Calculated properties

bare Pt(111) surface, tetrakis(tert-butoxo)hafnium adsorbed, supercell area of 1.67 nm² by transition-state theory on r2SCAN+rVV10 (remark: its electronic state is in doubt) -> Arrhenius activation energy of molecular desorption (250 °C) 2.82 eV, log10 of the prefactor of molecular desorption in s⁻¹ (250 °C) 22.3, log10 of the rate constant of molecular desorption in s⁻¹ (150 °C) -11.3, log10 of the rate constant of molecular desorption in s⁻¹ (250 °C) -4.8, log10 of the rate constant of molecular desorption in s⁻¹ (350 °C) -0.5, log10 of the rate constant of molecular desorption in s⁻¹ (450 °C) 2.6
a 2-atom Ir cluster on β-Si3N4(10-10) with 4.5 NH2 and 4.5 NH per nm², lowest form found, unreacted with the surface by r2SCAN+rVV10 (remark: this method missed its lab check; an atom lies within the surface; a lower flat form between the capping groups may have been missed; rests on an intact structure that is metastable against reacting with the surface) -> binding energy per atom against isolated adatoms (positive if bound) 0.97 eV, energy to detach one atom as an isolated adatom 1.95 eV
gas-phase dissociation HfMe(OMe)⁺ → Hf(OMe) + CH3⁺ by ωB97M-V//ωB97X-D3(BJ) (remark: not checked against measurements) -> dissociation energy at 0 K 6.40 eV
an isolated pair of neutral Ar and Ba atoms, lowest electronic state found, spin-unrestricted by scalar-relativistic LDA (remark: unlike r2SCAN's) -> net number of unpaired spins (0.3 Å apart) 0.00, net number of unpaired spins (1 Å apart) 0.00, net number of unpaired spins (1.2 Å apart) 2, net number of unpaired spins (1.3 Å apart) 2, net number of unpaired spins (1.5 Å apart) 0.00
gaseous InH(OMe)2, name: hydridodimethoxoindium by ωB97X-D3(BJ) -> zero-point energy 2.421 eV
wurtzite Zn0.67Mg0.33O with uncompensated vacancies on 6.25% of the O sites, stress-free, one quasi-random Zn32Mg16O45 cell, single domain by r2SCAN+rVV10 (remark: this method missed its lab check) -> piezoelectric constant d33 14.5 pm/V, piezoelectric constant d31 -6.4 pm/V, piezoelectric constant d15 -8.4 pm/V, piezoelectric constant d33,f of a clamped film (along c) 7.69 pm/V
hydroxylated m-HfO₂(1̄11) surface (OH coverage: 2.3 nm⁻² terminal, 2.3 nm⁻² bridging), band of the bend of OH bonded to two Hf (the higher in wavenumber of 2 such; 3 modes per cell) at the reacting site before the step O-H* + HfI4 → O-HfI3* + HI, simulation cell of 1.3 nm² by rev-vdW-DF2 (remark: such values missed their lab check in r2SCAN+rVV10) -> harmonic wavenumber (intensity-weighted mean) 1079 cm-1
wurtzite Zn0.67Mg0.33O with Be on 16.7% of the cation sites, stress-free, one quasi-random Zn24Mg16Be8O48 cell by r2SCAN+rVV10 -> density 4.502 g/cm³, effective polar phonon frequency (perpendicular to c) 469 cm-1, effective polar phonon frequency (along c) 432 cm-1
gas-phase dissociative ionization e⁻ + Si(allyl)Cl3 → Si(allyl)Cl2 + Cl⁺ + 2 e⁻ by PBE0-D3(BJ)//ωB97X-D3(BJ) (remark: not checked against measurements) -> thermochemical threshold energy at 0 K 17.63 eV
gaseous MoMe3⁻, quintet, anion of: trimethylmolybdenum by r2SCAN-D4//ωB97X-D3(BJ) (remark: the singlet is spin-contaminated, so the true gap may differ much; a ground state's spin is unsure) -> electronic energy of the singlet relative to the quintet 0.47 eV
the reaction Pt(CH3)3(Cp)* → Pt(CH3)3* + (Cp)* on Si-terminated PtSi(011) (axes b < a < c) by rev-vdW-DF2 (remark: this method missed its lab check; the path may rise further; only an estimate, as no saddle converged) -> activation barrier from the adsorbed reactant 0.75 eV, energy of the transition state relative to the gas-phase reactant -0.08 eV
an adlayer of EtCp on Rh(211), 1.78 nm² cell by r2SCAN+rVV10//rev-vdW-DF2 (remark: not checked against measurements; the slab's lower magnetic state isn't used) -> mean formation energy per adsorbate (0.6 per nm², against CH4(g) and H2(g)) 5.00 eV, mean formation energy per adsorbate (1.1 per nm², against CH4(g) and H2(g)) 5.03 eV, mean formation energy per adsorbate (1.7 per nm², against CH4(g) and H2(g)) 5.10 eV, mean formation energy per adsorbate (2.2 per nm², against CH4(g) and H2(g)) 5.17 eV, mean formation energy per adsorbate (2.8 per nm², against CH4(g) and H2(g)) 5.55 eV, mean formation energy per adsorbate (3.4 per nm², against CH4(g) and H2(g)) 5.96 eV
GaN, Ga-on-N antisite (GaN), charge +3, spin 1/2, about Cs symmetry, nucleus: N with 4 Ga at 1.89 to 1.97 Å, 4.21 Å from the atom with the most spin by PBEsol on HSE06 geometries (remark: this charge is never the stable one) -> isotropic ¹⁴N hyperfine coupling a 4.00 MHz, axial ¹⁴N hyperfine coupling b (A∥ = a + 2b) 0.81 MHz, quadrupole coupling eQVzz/h of ¹⁴N 0.49 MHz, net spin on the atom (in its Voronoi cell) 0.017 electrons
O substituting for Te in free-standing monolayer GaTe by rev-vdW-DF2 -> most stable charge with Fermi level in mid gap 0.00 e
amorphous ternary oxide containing gallium and zinc in a mole ratio of 1 to 2, Ga atom (neighbours O at 1.84, 1.85 and 1.89 Å; nearest metal Zn at 2.61 Å; 1.78 Å from the defect) with the most spin in its sphere at an O vacancy (charge +1; the missing O was bonded to 1 Ga and 2 Zn; nearest metals Zn at 1.6 Å, Ga at 1.8 Å, Zn at 2.4 Å, Ga at 3.2 Å and Zn at 3.4 Å) by LAK on r2SCAN geometries (remark: a learned potential made the glass; this form is never the stable one in HSE06) -> net s spin on the atom (in its PAW sphere) 0.072 electrons, net p spin on the atom (in its PAW sphere) 0.092 electrons, net d spin on the atom (in its PAW sphere) 0.010 electrons
a free-standing (010) film of 2 cation layers cut from polar orthorhombic (Pca21) ZrO2, polar axis c, with 2 H2O taken up on each face per 27 Å² cell by r2SCAN+rVV10 (remark: not checked against measurements) -> mean cation Bader charge in cation layer 1 (counted from the surface, mean of both faces) 2.69 e